DFT results

- hexagonal WTe₂ (P6̄m2), two-dimensional (2D) nanosheet, 1 layer thick: r²SCAN+rVV10 ionization energy 4.88 eV
- γ-InSe, two-dimensional (2D) nanosheet, 1 layer thick: rev-vdW-DF2 ionization energy 6.18 eV
- monoclinic Hf₃S₂Se₃Te (Cm), two-dimensional (2D) nanosheet, 1 layer thick: r²SCAN+SOC ionization energy 5.23 eV
- orthorhombic CsBeF₃ (P2₁2₁2₁), (100) surface plane, 9.6 Å thin film: r²SCAN-L ionization energy 6.78 eV
- MnO2 (Fd-3m), (001) surface, 4.0 Å film: vdW-DF2 (remark: not the ground state) ionization energy 5.92 eV
- trigonal ordered In₀.₂₅Al₀.₇₅As (P3m1), (112̄0) surface plane, 6.1 Å thin film: HSE06 ionization energy 5.84 eV
- Hf2N2Se (Immm), (100) surface, 3.6 Å film: HSE06 ionization energy 5.63 eV
- TiSiC2 (P3m1), (11-20) surface, 8.1 Å film: r²SCAN ionization energy 4.41 eV
- HgZn3S4 (P3m1), (11-20) surface, 9.6 Å film: PBEsol ionization energy 5.88 eV
- trigonal Sn₂NiF₆ (P3̄), (101̄0) surface plane, 20.3 Å thin film: HSE06 ionization energy 7.06 eV
- orthorhombic NiSi₂P₃ (Imm2), (100) surface plane, 7.0 Å thin film: r²SCAN ionization energy 5.49 eV
- ZnWO4, (001) film, about 8 Å thick ({101} on the underlying tetragonal axes): r²SCAN ionization energy 7.41 eV